DFT results

Crystal & System & Functional & Remark & Result \\
\hline
acid attack by aqueous H3O⁺ on the silicon nitride model cluster Si(NH2)2(OH)-NHSiH3 with hydrolysis of its Si–N bond & with 2 extra explicit water molecules and 1 M etchant, via an associative route & ωB97M-V/SMD//B3LYP-D4 & this method missed its lab check & electronic energy of adduct INT3 minus the sum of the electronic energies of the isolated reactants -123.2 kJ/mol; electronic energy of the fourth TS, with 2 H atoms transferred, relative to separated reactants -91.1 kJ/mol; IM4 adduct electronic energy relative to the sum of the isolated reactant energies -172.6 kJ/mol; electronic energy of the 5th TS (Si-N bond breaks) minus the sum of the electronic energies of the isolated reactants -149.2 kJ/mol; ΔE_elec of the product complex vs. separated reactants -195.2 kJ/mol \\
the aqueous cleavage of the Si-O bond of Si(OSiH3)F2-OSiH3 (a cluster model of SiO2) by water & 4 further explicit waters, in pure water, associative path & ωB97M-V/SMD//B3LYP-D4 & this method missed its lab check & electronic energy of adduct INT3 minus the sum of the electronic energies of the isolated reactants -27.5 kJ/mol; electronic energy of the fourth transition state (Si–O bond breaking) with respect to the isolated reactants -20.4 kJ/mol; ΔE_elec of the product complex vs. separated reactants -30.0 kJ/mol \\
Y–O bond cleavage in YF2(H2O)-OY(OH)2(H2O) (a cluster model of Y2O3) by H2O2 in aqueous solution with the reagent's O–O bond left intact & with 3 extra explicit water molecules and 1 M etchant, route where the new group first attaches to the metal & ωB97M-V/SMD//B3LYP-D4 & this method missed its lab check; includes the metal's uptake of water; the metal may hold too few waters; forms with a further bridge, which can be much lower, were left out & relative electronic energy of intermediate 3 (bond intact, new non-water group bound to the metal) vs. separated reactants -160.2 kJ/mol; electronic energy of the fourth transition state (Y–O bond breaking) with respect to the isolated reactants -128.2 kJ/mol \\
attack of H2O2 on the oxidized titanium nitride surface model TiF3-NHTi(OH)3 in water that cleaves Ti–N and leaves O–O intact & with 3 extra explicit water molecules and 1 M etchant, route where the new group first attaches to the metal & ωB97M-V/SMD//B3LYP-D4 & this method missed its lab check; includes the metal's uptake of water; the metal may hold too few waters; forms with a further bridge, which can be much lower, were left out & relative electronic energy of intermediate 3 (bond intact, new non-water group bound to the metal) vs. separated reactants -194.2 kJ/mol; electronic energy of the fourth transition state (Ti–N bond breaking) with respect to the isolated reactants -165.3 kJ/mol; ΔE_elec of the product complex vs. separated reactants -260.0 kJ/mol \\